{"formula": "low quartz (silicon dioxide)", "case": "hafnium–vacancy complex (HfSi–VO), charge -1, spin 1/2, about C1 symmetry, nucleus: O with 2 Si at 1.59 to 1.68 Å, 3.82 Å from the atom with the most spin", "xc": "HSE06", "remark": "a lower, rearranged state exists", "isotropic hyperfine parameter a for ¹⁷O [MHz]": -25.5, "anisotropic ¹⁷O hyperfine coupling constant b (A∥ = a + 2b) [MHz]": -2.21, "¹⁷O quadrupolar coupling constant CQ [MHz]": -4.91, "EFG asymmetry (Vxx − Vyy)/Vzz": 0.35, "Voronoi spin population of the atom [electrons]": 0.022, "atomic s spin population ρs (PAW sphere) [electrons]": 0.003}
{"formula": "α-aluminum oxide", "sg": "R-3c", "case": "oxygen self-interstitial (O_{i}), charge +2, spin 1, about C1 symmetry, nucleus: O with 4 Al at 1.83 to 2.04 Å, 4.7 Å from the atom with the most spin", "xc": "DD-PBE0 on HSE06 geometries", "remark": "a lower, rearranged state exists; the ground state is unsure", "isotropic hyperfine parameter a for ¹⁷O [MHz]": -3.21, "anisotropic ¹⁷O hyperfine coupling constant b (A∥ = a + 2b) [MHz]": -3.79, "¹⁷O quadrupolar coupling constant CQ [MHz]": 2.28, "Voronoi spin population of the atom [electrons]": 0.040}
{"formula": "rutile titania", "sg": "P42/mnm", "case": "hydrogen interstitial (H_{i}), charge 0, spin 1/2, about C1 symmetry, nucleus: O with 3 Ti at 1.89 to 2.05 Å, 2.05 Å from the atom with the most spin", "xc": "DD-PBE0 on HSE06 geometries", "isotropic hyperfine parameter a for ¹⁷O [MHz]": 2.93, "anisotropic ¹⁷O hyperfine coupling constant b (A∥ = a + 2b) [MHz]": -1.55, "Voronoi spin population of the atom [electrons]": 0.013}
{"formula": "tetragonal STO", "sg": "I4/mcm", "case": "aluminum on the titanium site (AlTi), charge +1, spin 1, about C1 symmetry, nucleus: O with 1 Al at 1.89 Å, 1 Ti at 1.95 Å and 3 Sr at 2.77 to 2.82 Å, 2.61 Å from the atom with the most spin", "xc": "r²SCAN on HSE06 geometries", "remark": "some of the distortion may be the host's own; in a test radical the isotropic part was over 25% off the all-electron value", "isotropic hyperfine parameter a for ¹⁷O [MHz]": -13.4, "anisotropic ¹⁷O hyperfine coupling constant b (A∥ = a + 2b) [MHz]": 6.89}